Computed values

VSi23O48 (space group No. 5)
functional: r²SCAN
ρ: 2.65 g/cm^3
energy relative to competing phases: 14 meV/atom
cohesive energy of the solid: 6.44 eV atom⁻¹

calcium cyanate (space group No. 161)
functional: r²SCAN+rVV10
enthalpy of formation: -1.40 eV atom⁻¹

chalcopyrite copper aluminum telluride, tellurium-site tin
functional: the study of a defect (r²SCAN, against HSE06's band edges)
energy of formation of the defect with the Fermi energy at the gap centre, in the growth limit that favours it: 1.88 eV

Sc24Hf8N32Br (space group No. 8), no spin
functional: r²SCAN
ρ: 6.66 g/cm^3
cohesive energy of the solid: 6.67 eV atom⁻¹
N(EF): 0.174 per eV per atom

Tb-Pd-Sn compound TbPdSn (space group No. 62)
functional: r²SCAN
mean atomic volume: 22.1 A^3/atom

lanthanum platinum silicide LaPtSi2 (space group No. 63)
functional: r²SCAN
surface energy of the most stable facet and termination: 1.17 J/m²

scandium digermanate (space group No. 227)
functional: G0W0 with the Bethe-Salpeter equation (from r²SCAN)
remark: estimated for the indirect exciton, with the direct one at 5.69 eV
calculated optical energy gap from BSE on top of G0W0: 5.59 eV

(21-30) Mg2ZnBN3 surface (space group No. 194)
functional: r²SCAN
E_surf: 1.20 J/m²